Calculated properties

Compound, Space group, System, experiment, Method, Remark, Conduction-band effective mass [m₀]
Cd5S3Se2, R3m, "(0001)-plane biaxial strain: +3%, cell clamped out of plane", -, PBEsol, -, 0.07
AlInO3, R3c, -0.8% biaxial strain parallel to (0001), -, PBEsol, -, 0.29
In5AlN6, P31m, -, -, r2SCAN, -, 0.08
Ta3VO10, Pm, -, -, PBE, doubtful, 2.87
Si2N2O (disilicon dinitride oxide), Imm2, -, -, PBE, -, 0.48
W3MoSe8, P-6m2, keeping the W3MoS8 lattice, -, r2SCAN, -, 0.38
CdZnSSe, Pmm2, -, -, PBE, -, 0.10
InTeCl, P63mc, -, -, PBE+D3(BJ), -, 0.44
PbTiO2S, P4mm, -, -, PW91, doubtful, 0.89
Sn2HfTiO6, Fm-3m, -, -, r2SCAN, -, 0.26
LaLuO3 (lanthanum lutetium oxide), P63/mmc, -, -, PBEsol, -, 0.43
4H-germanium carbide, -, "(0001)-plane biaxial strain: +2%, cell clamped out of plane", -, GFN1-xTB (tight binding), -, 0.31
Ba3ZrPbSnO9, Amm2, -, -, TPSS, -, 0.25
PbHgS2, R3m, -, -, LDA, -, 0.18
Ba3Hf2SnO9, P-3m1, -, -, PBE, -, 0.71
ferroelectric LiTaO3, R3c, "+3.6% biaxial strain in the (0001) plane, other dimensions held", -, PBE, -, 1.04
GaAlSb2, Cm, -, -, r2SCAN+rVV10, -, 0.12
InGaAlAs3, Cm, -, -, PBEsol, -, 0.04
SnGe2Si3N8, C2, +2% biaxial strain parallel to (001), -, WC, -, 0.29
brookite (titanium(IV) oxide), -, "ε_[010] = -1.5%, uniaxial", "unstrained TiO2 (anatase, I41/amd): electron mass 1 m_e (single crystal)", PBE, -, 1.50
Sr2TiSnO6, P4/m, keeping the Sr2HfSnO6 lattice, -, PW91, -, 0.40
MgZnO2, Pmmn, -, -, r2SCAN, -, 0.30
Ba2YTaO6 (barium yttrium tantalate), P4/mmm, -, -, PBEsol, -, 0.62
KTlCl2, P-3m1, -, -, PBEsol, -, 0.43
Pb2WMoO8, I-4, +3% biaxial strain in the (100) plane, -, optB88-vdW, doubtful, 1.17
K2PbGeO4, C2, -, -, WC, -, 1.37
cotunnite-type strontium dihydride, -, -, -, PBEsol, -, 0.59
MoS2 (moly disulfide), -, two-dimensional (2D) nanosheet, -, RPBE, -, 0.46
ScIn2GaO6, R3, "(0001)-plane biaxial strain: +2%, cell clamped out of plane", -, r2SCAN, -, 0.27
SrBaZr2O6, P4/mmm, +2.25% shear deformation between [001] and [100], -, PBEsol, -, 0.48
In2GeSiO7, Cm, "(010)-plane biaxial strain: +2.4%, cell clamped out of plane", -, PBE, -, 0.27
TaVMoO8, Cm, -1% uniaxial strain along [001], -, PBEsol, -, 1.11